When Cs₂TeF₆ [P31c, No. 159] is calculated with HSE06, the calculated smallest direct band-gap energy E_g,dir is 5.92 eV.
We ran r²SCAN on aluminate sodalite Al₆Cd₄O₁₂S and found that its calculated smallest direct band-gap energy E_g,dir is 3.43 eV.
When BiRa₃BO₃ [R3m, No. 160] is calculated with r2SCAN+rVV10, the calculated smallest direct band-gap energy E_g,dir is 1.57 eV.
We ran HSE06 on HfSc₂Te₅ [C2/m, No. 12] and found that its calculated smallest direct band-gap energy E_g,dir is 0.74 eV.
When AlCuSiTe₄ [I4̄, No. 82] is calculated with HSE06, the calculated smallest direct band-gap energy E_g,dir is 1.29 eV.
We ran HSE06 on Y₂CaO₄ [Fd3̄m, No. 227] and found that its calculated smallest direct band-gap energy E_g,dir is 5.92 eV.
When K2BaO2 [P-4m2] is calculated with HSE06, the calculated smallest direct band-gap energy E_g,dir is 3.45 eV.
We ran HSE06 on Al₂Tl₄O₅ [C2, No. 5] and found that its calculated smallest direct band-gap energy E_g,dir is 2.24 eV, its D_calc is 7.71 g cm⁻³ and its formation energy ΔE_cp relative to the most competing phases is 33 meV/atom.
When Rb2GeSe3 [C2/m] is calculated with HSE06, the calculated smallest direct band-gap energy E_g,dir is 2.56 eV.
When Pb₂CsF₅ [I4/mcm, No. 140] is calculated with HSE06, the calculated smallest direct band-gap energy E_g,dir is 5.33 eV.
As measured, CdEr2S4 (Fd-3m) has a band gap of 1.8 eV (spinel). We ran HSE06 on CdEr₂S₄ spinel (remark: 4f levels left out) and found that its calculated smallest direct band-gap energy E_g,dir is 2.01 eV.
We ran HSE06 on defect chalcopyrite ZnGa2S4 [I-4] and found that its calculated smallest direct band-gap energy E_g,dir is 3.60 eV.